Calculated properties

1. SnSSe, sheet: HSE06@PBE (remark: doubtful) ionization energy 6.77 eV
2. MnI2, sheet, on the lattice of CrI2: PBE ionization energy 5.33 eV
3. GaInSeTe, 2D form: LDA (remark: doubtful) ionization energy 5.08 eV
4. ordered W₀.₅Mo₀.₅S₂, 2D form: TPSS ionization energy 5.85 eV
5. Sb2Te3, sheet: PBE ionization energy 5.02 eV
6. GeBi2Te4, sheet, -0.5% biaxial strain in its plane: HSE06 (remark: doubtful) ionization energy 4.73 eV
7. SnGeS₂Se₂, 2D form, uniaxial Δa/a0 = -2%, with a the shortest lattice vector: HSE06@PBE ionization energy 6.13 eV
8. ScCl₃ (scandium(III) chloride), 2D form: HSE06 ionization energy 9.16 eV
9. CdZn3O4, sheet: WC (remark: doubtful) ionization energy 5.17 eV
10. ZrS2, sheet, +4% uniaxial strain along a shortest lattice vector, other dimensions held: r2SCAN+rVV10 ionization energy 6.82 eV
11. ordered WS₁.₅Se₀.₅, 2D form, uniaxial strain of +1.5% parallel to the shortest primitive vector, no Poisson relaxation: r²SCAN (remark: doubtful) ionization energy 5.55 eV
12. BiAsSe₂Te, 2D form: PBEsol ionization energy 5.52 eV
13. Zn2PBr, sheet, +1.5% uniaxial strain along a shortest lattice vector: r2SCAN+D3(BJ) (remark: doubtful) ionization energy 4.31 eV
14. SnZrS₄, 2D form: PBE ionization energy 6.48 eV
15. CrCl₃ (chromium trichloride), 2D form: PW91 ionization energy 6.77 eV
16. ScSbSeTe₂, 2D form, uniaxial strain of +1% parallel to the shortest primitive vector, no Poisson relaxation: RPBE (remark: doubtful: the k-points may have missed a band edge, or a crossing of bands) ionization energy 5.69 eV
17. SnTe (tin monotelluride), 2D form, uniaxial strain of -0.75% in the sheet plane, transverse to the shortest primitive vector: PBEsol (remark: doubtful: the k-points may have missed a band edge, or a crossing of bands) ionization energy 3.99 eV
18. ordered GeS₁.₅Se₀.₅, 2D form: PBE+SOC (remark: doubtful) ionization energy 5.77 eV
19. ordered TiS₁.₅Se₀.₅, 2D form, fixed Hf₂S₃Se cell: r²SCAN ionization energy 6.39 eV
20. PtSe₂ (platinum(IV) selenide), 2D form, uniaxial strain of -1.2% in the sheet plane, transverse to the shortest primitive vector: PBEsol ionization energy 5.63 eV
21. Bi₂Te₂Se, 2D form, both in-plane lattice constants changed by +1%: HSE06@PBE ionization energy 5.77 eV
22. InSbSeTe₂, 2D form, both in-plane lattice constants changed by +0.5%: LDA (remark: doubtful) ionization energy 5.64 eV
23. TiZrHfSe₆, 2D form, both in-plane lattice constants changed by +1.5%: HSE06 ionization energy 5.90 eV
24. TiZrHfS₆, 2D form: PBE ionization energy 6.24 eV
25. HgBr₂ (mercury(II) bromide), 2D form: HSE06@PBE ionization energy 7.81 eV
26. BiSb5Se9, sheet, +2.4% uniaxial strain in its plane, at right angles to a shortest lattice vector: HSE06@PBE ionization energy 5.68 eV
27. ScBCO, sheet, on the lattice of GaBCO: LDA (remark: doubtful) ionization energy 5.07 eV
28. Sb2SeTe2, sheet, +2% biaxial strain in its plane: WC (remark: doubtful) ionization energy 5.00 eV
29. PtSn₂ZrSe₈, 2D form, both in-plane lattice constants changed by +1.5%: PBE0@PBE ionization energy 6.66 eV
30. ReMo₂NbS₈, 2D form: RPBE ionization energy 5.51 eV
31. Bi₃SbTe₆, 2D form, both in-plane lattice constants changed by +0.8%: LDA ionization energy 5.54 eV
32. WMoSe4, sheet, -0.8% biaxial strain in its plane: PBE ionization energy 5.17 eV